Simulation summary

Within r²SCAN, an N dangling bond (backed by three Ga) near the interface of Al2SiO5 on GaN(0001) (1.1 Å into the GaN from interface 2, the N face, (000-1), of GaN against Al2SiO5, total charge +1, reaction: among the atoms of N-H + H on an anion, a step that breaks N-H, Al-O, O-H, O-Al, Al-O and Al-O and forms N-H, Al-O, O-Al, Al-O, O-Al and O-H) (remark: one path at one site in one model; a more direct path may be much lower; an end point may not be fully relaxed; more than one step, with one saddle converged; not checked against measurements) is found to have a barrier height for the reverse reaction of 2.38 eV.
an interfacial Si dangling bond (O₂Si back-bonds) at the Si(110)/SiO2 interface (1.4 Å into the amorphous SiO2 from interface 1, total charge 0, reaction: Si• + H2O → Si-OH + H) was studied in HSE (remark: one path at one site in one model; the released atom ends up bonded, not free; an end point may not be fully relaxed; more than one step, with one saddle converged; not checked against measurements), where its barrier height for the reverse reaction equals 1.06 eV.
Within HSE06-D3(BJ)//r2SCAN+rVV10 with a ωB97M-V cluster correction, the etch step (*Ge)2(*GeH)Ge(OH) + HCl(g) → (*Ge)2(*GeH)GeCl + H2O(g) (HCl replacing OH) on Ge(100)-(2×1), with one OH and one H on each dimer, and every OH on the same side of the row (at the Ge that starts bonded to O at 1.80, Ge at 2.44, Ge at 2.45 and Ge at 2.52 Å, whose 1.80 Å bond breaks, 1.28 nm² cell) (remark: r2SCAN+rVV10 missed its lab check on barriers; a higher saddle may lie on the way; the saddle covers only a later part of the step; the saddle covers only part of the step) is found to have a backward barrier from the surface-bound products of 0.71 eV.
The reaction GeH3C4H9(g) → GeH2C4H9* + H* (dissociative adsorption) at two bonded surface atoms (bare Si and bare Si) on H/Si(110) surface, H-covered everywhere but the reaction site (1.25 nm² supercell) was studied in HSE06-D3(BJ)//r2SCAN+rVV10 with a ωB97M-V cluster correction (remark: r2SCAN+rVV10 missed its lab check on barriers; other bonds change too; the product isn't quite the equation's), where its activation energy for the back reaction equals 1.37 eV.
a trivalent silicon defect (neighbors: 2 Ge + 1 Si) near the interface of Si-lattice-matched strained Si0.75Ge0.25(001) with a HfO2-on-SiO2 dielectric (0.6 Å into the Si0.75Ge0.25 from interface 4, the lower (001) face of Si0.75Ge0.25 against SiO2, total charge 0, reaction: Si-H → bare Si + H on a nearby anion) was studied in HSE (remark: one path at one site in one model; the products have a lower arrangement; this method missed its lab check), where its barrier height for the reverse reaction equals 0.39 eV and its ΔE = E_final − E_initial equals 1.86 eV.
a Si dangling bond with mixed back-bonding (two C, one N) near nitrided-SiO2-covered 4H-SiC(11-20) (0.6 Å into the 4H-SiC from interface 1, total charge 0, reaction: Si-F + H2O → Si-OH + HF) was studied in r²SCAN (remark: one path at one site in one model; an end point may not be fully relaxed; not checked against measurements), where its barrier height for the reverse reaction equals 0.41 eV.
The reaction Ru(dmbd)(CO)3 → C9H9O3Ru* + H* (dissociative adsorption; dmbd = 2,3-dimethylbutadiene) on uncovered Ru(0001) surface (1.01 nm² supercell) was studied in r2SCAN+rVV10 (remark: this method missed its lab check on barriers; a further reaction gives a lower product; a lower path may exist; other bonds change too), where its activation energy for the back reaction equals 1.65 eV.
Within ωB97M-V//r2SCAN+rVV10, the etch step (*CH2)2(*O)SiF + H(g) → (*CH2)(*O)SiF• + *CH3 (H• breaking the Si-C back bond, from the C side; CH2 in place of two of the site's O neighbours) on α-cristobalite SiO2(101) with 4.9 single silanols per nm² (1.63 nm² cell) (remark: r2SCAN+rVV10 missed its lab check on barriers; semilocal DFT tends to lower or remove radicals' barriers; the product probably lies well above its usual form) is found to have an energy barrier for the back reaction of 1.49 eV.
The etch step *Al + *OH + HBr(g) → *Al-Br + H2O(g) (HBr turning OH into H2O) on AlN(0001) with 3 OH + 1 H2O per four top-layer Al atoms, one on each (cell area 1.00 nm²) was studied in rev-vdW-DF2//r2SCAN+rVV10 (remark: not checked against measurements; a higher saddle may lie on the way; other bonds change too; the polar slab has an unscreened field; the saddle covers only a later part of the step; the saddle covers only part of the step; the saddle may be that of another motion; the surface is metastable, as it has a lower form), where its backward barrier from the surface-bound products equals 0.04 eV.
an N dangling bond (backed by two Si) near the interface of Si3N4 on Si(001) (1.6 Å into the amorphous Si3N4 from interface 2, total charge 0, reaction: N-H → bare N + H in a nearby bond) was studied in HSE (remark: one path at one site in one model; the atom ends bonded to another, not bare; not checked against measurements), where its barrier height for the reverse reaction equals 1.02 eV and its ΔE = E_final − E_initial equals 2.14 eV.
an O vacancy near the monoclinic-HfO2(001)/amorphous-SiO2 interface (0.7 Å into the monoclinic HfO2 from interface 1, total charge +1, reaction: H in the O vacancy → the vacancy + H on a nearby anion) was studied in HSE (remark: one path at one site in one model; the end is hardly a minimum; not checked against measurements), where its barrier height for the reverse reaction equals 0.02 eV and its ΔE = E_final − E_initial equals 3.45 eV.
Within rev-vdW-DF2//r2SCAN+rVV10, the reaction SiMe3(NMe2) → SiMe3* + NMe2* (dissociative adsorption) on bare rutile SnO2(110) (1.29 nm² supercell) (remark: r2SCAN+rVV10 missed its lab check on barriers; a spin crossing wasn't calculated; charge probably enters the slab's conduction band, so it's sensitive to the k-mesh and method; sensitive to the slab's thickness; the path was followed in a higher electronic state) is found to have an activation energy for the back reaction of 1.80 eV.
Within HSE06-D3(BJ)//r2SCAN+rVV10 with a ωB97M-V cluster correction, the etch step (*N)2(*NH)SiF + HCl(g) + NH3(g) → (*N)2SiClF···*NH2 + NH3(g) (HCl adding across the Si-N back bond (to *NH), with NH3 as the proton's relay) on β-Si3N4(0001) with 6.0 NH2 and 6.0 NH per nm² (1.50 nm² cell) (remark: r2SCAN+rVV10 missed its lab check on barriers; a higher saddle may lie on the way; the saddle covers only a later part of the step; the saddle covers only part of the step) is found to have a reverse barrier height (from an intermediate state) of 1.95 eV.
Within r²SCAN, near-interface oxygen vacancy in a-Al2O3/a-In3GaZn2O8 (6.7 Å into the amorphous In3GaZn2O8 from interface 2, total charge +2, reaction: H in the O vacancy + H on a nearby anion → the vacancy + H2) (remark: one path at one site in one model; the end differs between HSE06 and r2SCAN; not checked against measurements) is found to have a barrier height for the reverse reaction of 0.68 eV and a ΔE = E_final − E_initial of 0.20 eV.
a regular O atom near the interface of amorphous Al2O3 on β-Ga2O3(-201) (3.4 Å into the amorphous Al2O3 from interface 2, total charge +1, reaction: O-H → H on another O, sought towards the channel's middle) was studied in r²SCAN (remark: one path at one site in one model; the products have a lower arrangement; not checked against measurements), where its barrier height for the reverse reaction equals 0.31 eV and its ΔE = E_final − E_initial equals 0.23 eV.
Within LC-ωPBE, an unsaturated bond on a Si atom bonded to three other Si atoms, close to the interface of HfSiO4 on Si(001) (0.6 Å into the Si from interface 1, the upper (001) face of Si against HfSiO4, total charge 0, reaction: Si• + H2 → Si-H + H) (remark: one path at one site in one model; the released atom ends up bonded, not free; the products have a lower arrangement; the same calculation in HSE06 missed its lab check) is found to have a barrier height for the reverse reaction of 0.15 eV and a ΔE = E_final − E_initial of 0.88 eV.
Within HSE, an As DB [one Al, one Ga, one In back-bonded] near the Al2O3/As-terminated In0.5Ga0.5As(001) interface (1.0 Å into the In0.5Ga0.5As from interface 2, the lower As-terminated (001) face of In0.5Ga0.5As against Al2O3, total charge +1, reaction: As-H + H on an anion → bare As + H2) (remark: one path at one site in one model; the bonds that change differ from those named; an end point may not be fully relaxed; more than one step, with one saddle converged; a lower spin state wasn't relaxed; not checked against measurements) is found to have a barrier height for the reverse reaction of 0.74 eV.
The reaction O-H* + BCl3 → O-BCl2* + HCl (first ligand exchange) on hydroxylated α-Al2O3(0001) surface (15.3 bridging OH nm⁻²) (1.37 nm² supercell) was studied in r2SCAN+rVV10 (remark: this method missed its lab check on barriers; other bonds change too), where its backward barrier from the adsorbed products equals 0.26 eV and its energetic span δE, max(E_j − E_i) with state j after state i, desorption included equals 0.77 eV.
The etch step *HfBr3 + HBr(g) → *HfBr3-Br + H (on 1 O) (HBr splitting its H-Br bond; once the site has reacted with 3 HBr) on adsorbate-free amorphous HfO2 (1.19 nm² supercell) was studied in rev-vdW-DF2//r2SCAN+rVV10 (remark: not checked against measurements; a higher saddle may lie on the way; a lower path may exist; a surface atom is also pulled from its site; one patch of a glass that a learned potential made; other bonds change too; the product isn't quite the equation's; the saddle covers only a later part of the step; the saddle covers only part of the step; the saddle may be that of another motion), where its energy barrier for the back reaction equals 0.71 eV.
The etch step *Ti + *OH + HF(g) + HF(g) → *Ti-F + HF(g) + H2O(g) (HF turning OH into H2O, with a second HF as the proton's relay) on hydroxylated anatase TiO2(001) carrying 4.7 singly coordinated OH per nm² (1.28 nm² supercell) was studied in HSE06-D3(BJ)//r2SCAN+rVV10 (remark: not checked against measurements; other bonds change too), where its backward barrier from the adsorbed product state equals 0.32 eV and its highest overall barrier between any state and a later state, with the desorption step counted equals 0.84 eV.
Within HISS, a Si dangling bond (backed by two Si and one Ge, a centre of the Pb family) near the interface of SiO2/Si0.75Ge0.25(001) interface with the Si0.75Ge0.25 strained to Si (0.9 Å into the Si0.75Ge0.25 from interface 1, total charge 0, reaction: Si• + NH3 → Si-NH2 + H) (remark: one path at one site in one model; the bonds that change differ from those named; the released atom ends up bonded, not free; may include a change elsewhere in the stack; the products have a lower arrangement; not checked against measurements) is found to have a barrier height for the reverse reaction of 0.78 eV.
Within rev-vdW-DF2//r2SCAN+rVV10, the ligand transfer F* + Hacac → acac* + HF, which hands acac to a top Zr atom (originally bonded to 5 F and 3 O) on ZrO2(-111) (monoclinic, fluorinated surface, 18.0 F/nm²) (1.33 nm² supercell) (remark: r2SCAN+rVV10 missed its lab check on barriers; other bonds change too; the barrier may be largely the molecule's release from another site; the starting site has a lower form; the surface is metastable, as it has a lower form) is found to have a backward barrier from the adsorbed product state of 0.68 eV and a highest overall barrier between any state and a later state, with the desorption step counted of 1.10 eV.
Within r²SCAN, near-interface trivalent silicon (two Si back bonds, one O back bond), HfO2 on Si(001) (0.6 Å into the Si from interface 2, the lower (001) face of Si against HfO2, total charge 0, reaction: Si• + NH3 → Si-NH2 + H) (remark: one path at one site in one model; the bonds that change differ from those named; the released atom ends up bonded, not free; not checked against measurements) is found to have a barrier height for the reverse reaction of 0.54 eV.
oxygen atom at a regular site near the amorphous HfO2/amorphous In2O3 interface (2.6 Å into the amorphous In2O3 from interface 2, total charge +1, reaction: O-H → H on another O, sought towards the channel's middle) was studied in HSE (remark: one path at one site in one model; an end point may not be fully relaxed; may include a change elsewhere in the stack; the end differs between HSE06 and r2SCAN; not checked against measurements), where its barrier height for the reverse reaction equals 0.70 eV and its ΔE = E_final − E_initial equals -0.61 eV.
Within HSE, an N vacancy near the interface of Al2O3 on Al0.25Ga0.75N(0001) (1.5 Å into the Al0.25Ga0.75N from interface 1, the Ga face, (0001), of Al0.25Ga0.75N against Al2O3, total charge +2, reaction: H in the N vacancy → the vacancy + H on a nearby anion) (remark: one path at one site in one model; the products have a lower arrangement; not checked against measurements) is found to have a barrier height for the reverse reaction of 0.99 eV and a ΔE = E_final − E_initial of 0.81 eV.
The reaction SiMe3(NMe2) → SiMe3* + NMe2* (dissociative adsorption) on uncovered Au(111) surface (1.16 nm² supercell) was studied in r2SCAN+rVV10 (remark: this method missed its lab check on barriers; a structure isn't fully relaxed), where its activation energy for the back reaction equals 0.55 eV.
Within HSE, near-interface oxygen vacancy in a-Al2O3/a-InGaZnO4 (0.2 Å into the amorphous InGaZnO4 from interface 1, total charge +1, reaction: H in the O vacancy → the vacancy + H on a nearby anion) (remark: one path at one site in one model; the products have a lower arrangement; not checked against measurements) is found to have a barrier height for the reverse reaction of 1.24 eV and a ΔE = E_final − E_initial of 0.45 eV.
Si dangling bond back-bonded to two N and one O near the Si4O5N2/Si(001) interface (4.1 Å into the amorphous Si4O5N2 from interface 1, total charge 0, reaction: Si-F + H2O → Si-OH + HF) was studied in RPBE (remark: one path at one site in one model; an end point may not be fully relaxed; the path dips below its end; the products have a lower arrangement; not checked against measurements), where its barrier height for the reverse reaction equals 0.94 eV and its ΔE = E_final − E_initial equals 0.73 eV.
Within r²SCAN, DB_In (back bonds to 2 P + 1 O) near the Al2O3/InP interface on the In-terminated (001) face of InP (0.4 Å into the InP from interface 2, the lower cation-terminated (001) face of InP against Al2O3, total charge 0, reaction: In• + H2O → In-OH + H) (remark: one path at one site in one model; the released atom ends up bonded, not free; the products have a lower arrangement; not checked against measurements) is found to have a barrier height for the reverse reaction of 0.36 eV.
a regular Al-O bond near the interface of amorphous Al2O3 on bixbyite In2O3(001) (2.0 Å into the amorphous Al2O3 from interface 2, total charge 0, reaction: Al-O + H2 → Al-H + H-O) was studied in RPBE (remark: one path at one site in one model; may include a change elsewhere in the stack; an end point may not be fully relaxed; not checked against measurements), where its barrier height for the reverse reaction equals 0.48 eV.
a regular Si-O bond near the interface of SiO2 on Si0.5Ge0.5(001) strained to Si (0.6 Å into the Si0.5Ge0.5 from interface 1, total charge 0, reaction: Si-O + H2 → Si-H + H-O) was studied in r²SCAN (remark: one path at one site in one model; not checked against measurements), where its barrier height for the reverse reaction equals 0.67 eV.
The reaction Co(C5H5)(CO)* → Co(C5H5)* + CO* (further dissociation; following CoCp(CO)2 → Co(C5H5)(CO)* + CO*; the grafted Co is bonded to three Ir of the surface) on uncovered Ir(111) surface (1.02 nm² supercell) was studied in RPBE//r2SCAN+rVV10 (remark: not checked against measurements; a structure isn't fully relaxed; its electronic state is in doubt; other bonds change too; the saddle may be that of another motion), where its activation energy for the back reaction equals 0.68 eV.